According to DFT-r2SCAN, an In atom (bonded to 6 O; 3.98 Å from the defect) at an O vacancy holding one H (charge +1; as H on metal; the missing O was bonded to 2 In and 2 Zn; nearest metals Zn at 2.0 Å, In at 2.2 Å, In at 2.2 Å, Zn at 2.5 Å and Zn at 3.5 Å) in amorphous In-Ga-Zn oxide (In:Ga:Zn = 2:1:1) (remark: such values missed their lab check, which had only other elements; a learned potential made the glass) has a ¹¹⁵In quadrupolar coupling constant C_Q of 203 MHz and an EFG asymmetry parameter η of 0.73.

At the DFT-r2SCAN level, an In atom (bonded to 5 O and 1 H; to 5 O without the defect; 1.93 Å from the defect) at interstitial H (charge -1; as H on metal; nearest metals In at 1.8 Å, In at 1.9 Å, In at 2.6 Å, Zn at 3.2 Å and In at 3.6 Å) in amorphous phase of InGaZnO₄ (270 K/ps quench) (remark: such values missed their lab check, which had only other elements; a learned potential made the glass; usually not the lowest form at this charge) shows a ¹¹⁵In quadrupolar coupling constant C_Q of -199 MHz and an EFG asymmetry parameter η of 0.44.

At the HSE06 on r2SCAN geometries level, an In atom (bonded to 6 O; 3.36 Å from the defect) at interstitial H (charge -1; as H on metal; nearest metals Ga at 1.6 Å, In at 2.5 Å, Zn at 3.3 Å, Zn at 3.3 Å and In at 3.3 Å) in amorphous In-Ga-Zn oxide (In:Ga:Zn = 2:2:1) (remark: such values missed their lab check, which had only other elements; a learned potential made the glass; usually not the lowest form at this charge; the sign means little, as η is near 1) shows a ¹¹⁵In quadrupolar coupling constant C_Q of -277 MHz.

At the DFT-r2SCAN level, an In atom (bonded to 5 O and 1 H; to 6 O without the defect; 2.12 Å from the defect) at an O vacancy holding one H (charge +1; as H on metal; the missing O was bonded to 3 In; nearest metals In at 2.1 Å, In at 2.2 Å, In at 2.3 Å, In at 3.5 Å and In at 3.8 Å) in a-In–Ga–Zn–O with cation ratio In:Ga:Zn = 10:1:1 (remark: such values missed their lab check, which had only other elements; a learned potential made the glass) shows a ¹¹⁵In quadrupolar coupling constant C_Q of -85 MHz and an EFG asymmetry parameter η of 0.45.